First-principles data

At the r2SCAN level, AlIn2Pt2PdZr3 (No. 38) shows a V_zz(Pd) of 6.76 ×10²¹ V/m², an asymmetry parameter of the electric field gradient at Pd of 0.16, a magnitude of C_Q(Pd) of 108 MHz, a position of the highest-frequency peak in the palladium NQR spectrum of 32.2 MHz, a V_zz(In) of 5.20 ×10²¹ V/m² and an asymmetry parameter of the electric field gradient at In of 0.99. According to r2SCAN, Zr2CuSe4 (No. 227) has a V_zz(Cu) of 0.00 ×10²¹ V/m², a V_zz(Zr) of 2.38 ×10²¹ V/m², an asymmetry parameter of the electric field gradient at Zr of 0.00, a magnitude of C_Q(Zr) of 10.1 MHz, a position of the highest-frequency peak in the zirconium NQR spectrum of 3.03 MHz and a V_zz(Se) of 5.00 ×10²¹ V/m². According to r²SCAN+rVV10, KCd2SbBr8 (P2/m) has a V_zz(Sb) of 6.19 ×10²¹ V/m², an asymmetry parameter of the electric field gradient at Sb of 0.05, a magnitude of C_Q(Sb) of 81.2 MHz and a position of the highest-frequency peak in the antimony NQR spectrum of 24.4 MHz. According to r2SCAN, Ca2AgZn3Sn4 (P-4m2) has a V_zz(Ca) of 1.00 ×10²¹ V/m², an asymmetry parameter of the electric field gradient at Ca of 0.41, a magnitude of C_Q(Ca) of 0.986 MHz, a position of the highest-frequency peak in the calcium NQR spectrum of 0.208 MHz, a V_zz(Ag) of -3.55 ×10²¹ V/m² and an asymmetry parameter of the electric field gradient at Ag of 0.00.